Computed values

formula & space group & case & method & remark & result \\
\hline
Ge3 S5 Se1 & Cm & - & TASK & doubtful & electron effective mass m* 0.38 m₀ \\
Ga3AlP4 & R3m & -0.8% uniaxial strain along [0001] & GFN1-xTB (tight binding) & - & strain energy per atom 0.540 meV/atom; σ$_{uniaxial}$ (tensile > 0) -0.959 GPa \\
Ag2 Ga1 Sn1 Sr1 & I4mm & on the lattice of SrAg2GaGe & PBEsol & - & bulk resistivity × MFP, c direction 10.51 10⁻¹⁶ Ω m² \\
SrPb2Te3 & P-3m1 & - & AM05 & - & ΔH$_{f}$ -0.86 eV per atom \\
La1 Si1 Zn3 & I4mm & - & PBEsol & - & ΔH$_{f}$ -0.48 eV per atom \\
Na1 Rb1 Te1 & P4/nmm & - & r2SCAN & - & crystal density 3.480 g/cm³; average nearest-neighbor distance ⟨d$_{NN}$⟩ 3.334 Å; unit-cell edge length a 5.186 Å; unit-cell edge length c 8.378 Å; ⟨d$_{NN}$⟩ (Na site, 4-fold coordination) 3.143 Å \\
BaTaNbF6 & P312 & - & r2SCAN & doubtful & m$_{h}$* (harmonic average over directions) 0.216 m₀ \\
Cu1 Nb1 Ti1 W1 & Pmmm & - & HSE06 & - & calculated bandgap energy 0.00 eV \\
MgBeO2 & Cm & - & r2SCAN & - & ΔH$_{f}$ -2.82 eV per atom \\
Ag2 As1 O8 P1 Sr2 & Amm2 & +2% uniaxial strain along [010] & PBEsol & - & volume 14.5 Å³ per atom \\
RbScTe2 & P63/mmc & - & LDA & - & calculated direct band gap 1.192 eV \\
Cu5 Sb1 Ti1 & P4/mmm & - & PBEsol & - & density of electronic states g(E) within roughly 0.2 eV on either side of the Fermi level 0.710 states/eV per atom; C$_{11}$ 112.0 GPa; C$_{12}$ 141.1 GPa; C$_{13}$ 100.6 GPa; C$_{33}$ 170.8 GPa; C$_{44}$ 48.62 GPa \\
Pt2PdGa & Fmmm & - & PBEsol & - & θ$_{D}$^el 270.2 K \\
Ga3PAsN & Imm2 & - & r2SCAN & - & lowest q = 0 optical phonon frequency ν$_{opt}$ (minus sign if imaginary) 81.63 cm^-1; average κ$_{L}$ at 300 K 17.89 W/m·K; average lattice thermal conductivity of the isotopically pure crystal at 300 K 18.17 W/m·K \\
Sr2FeAgO6 & R-3 & - & r2SCAN+SOC & - & density of electronic states g(E) within roughly 0.2 eV on either side of the Fermi level 0.298 states/eV per atom; highest spin moment of any atom 2.736 μB; maximum absolute local orbital moment 0.022 μB \\
Pd1 Ru1 Ti4 & P4/mmm & - & optPBE-vdW & - & density of electronic states g(E) within roughly 0.2 eV on either side of the Fermi level 0.736 states/eV per atom \\
Nb1 O6 Sc1 Sr2 & C2/m & +1.2% shear strain between [001] and [010] & r2SCAN & - & ε$_{s}$ 40.4 \\
Ge2 Mo5 V1 & P$\bar{4}$m2 & on the lattice of TiMo5Ge2 & MS-B86bl & - & density of electronic states g(E) within roughly 0.2 eV on either side of the Fermi level 0.537 states/eV per atom \\
As1 Ba2 K1 O5 & Immm & - & PBEsol & - & modulus of rigidity (Hill average) 29.38 GPa; Young's modulus (Voigt–Reuss–Hill average) 78.32 GPa; VRH Poisson's ratio 0.333; longitudinal sound speed in the polycrystalline material 4.644 km/s; S-wave velocity of the polycrystalline material 2.324 km/s \\
Hg4 Ni1 Rh1 & I4/mmm & - & PET-OMat-S (machine-learned potential) & - & θ$_{D}$^el 203.6 K \\
C1 Ta2 Zr1 & Cmmm & -1% biaxial strain in the (001) plane & PET-OMat-S (machine-learned potential) & without LO-TO splitting & highest optical phonon frequency at Γ 702 cm^-1 \\
In2 Mn1 S2 Se2 & P1 & - & SevenNet-l3i5 (machine-learned potential) & without LO-TO splitting & highest optical phonon frequency at Γ 289 cm^-1 \\
Al1 As3 Ga3 P1 & Amm2 & +1.5% biaxial strain in the (001) plane, other dimensions held & PBEsol & - & calculated direct band gap 0.654 eV \\
Cu1 Lu1 O2 & P6$_{3}$/mmc & - & r2SCAN & - & unit-cell edge length a 3.427 Å; unit-cell edge length c 11.38 Å; crystal density 7.762 g/cm³; average nearest-neighbor distance ⟨d$_{NN}$⟩ 1.919 Å; shortest Lu–X distance (X in the first shell) 2.231 Å; d$_{max}$ from Lu to its first coordination shell 2.231 Å \\